DFT results

At the r2SCAN+rVV10 with HSE06 band edges level, InGaP2(001) [P-4m2] [zincblende (100)] deposited on PtP2(100) [Pa-3] (remark: this method missed its lab check) shows a valence-band offset (InGaP2 minus PtP2) of -0.12 eV and a conduction-band offset (InGaP2 minus PtP2) of -0.06 eV.
At the r2SCAN+rVV10 level, AuSe3SrY (#63) shows an Au-site Vzz of 10.1 ×10²¹ V/m², an asymmetry parameter η of the Au EFG tensor of 0.81, a modulus of the gold nuclear quadrupole coupling e²Qq/h of 133 MHz and a highest-frequency Au NQR line of 73.5 MHz.
At the r2SCAN level, PdPtAu (P3m1) shows a Pt-site Vzz of -6.79 ×10²¹ V/m² and an asymmetry parameter η of the Pt EFG tensor of 0.00.
At the HSE06 level, ZnSnP2(110) [I-42d] deposited on SiGe(110) [F-43m] (remark: not checked against measurements) shows a conduction-band offset (ZnSnP2 minus SiGe) of 0.11 eV.
At the r2SCAN level, Hf2N3Sc2 (#12) shows a first (lowest) plasmon energy of 15.84 eV.
According to r2SCAN, AgAuSr4 (#123) has an Au-site Vzz of 4.12 ×10²¹ V/m² and an asymmetry parameter η of the Au EFG tensor of 0.00.
According to r2SCAN, FeHf3Zn2 (#65) has an energy width of the spin-wave spectrum of 369 meV.
At the r2SCAN + spin-orbit coupling level, Y2CoNi3As4 (P-4m2) shows a magnetic anisotropy constant K of 0.094 MJ/m³ and a MCA energy of 0.093 meV per magnetic atom.
According to r2SCAN + spin-orbit coupling, CrFe14Co (Cmmm) has an orbital magnetic moment of chromium with spins along c of -0.019 Bohr magnetons and an orbital moment of Cr for a-axis magnetisation of -0.017 Bohr magnetons.
According to r2SCAN+U, Fe3(AsO4)2(O2)4 (P-1) has an elastic tensor component C45 of 7.7 GPa, an elastic tensor component C46 of 10.4 GPa and an elastic tensor component C56 of 8.3 GPa.
At the r2SCAN level, PtZn2 (#63) shows a Pt-site Vzz of -9.54 ×10²¹ V/m² and an asymmetry parameter η of the Pt EFG tensor of 0.52.
According to r2SCAN, recoil-free γ-ray resonance absorption by tin-119 in La2Sn (#139) has a QS(Sn) of -0.04 mm/s, a Sn-site Vzz of 0.54 ×10²¹ V/m² and an asymmetry parameter η of the Sn EFG tensor of 0.03.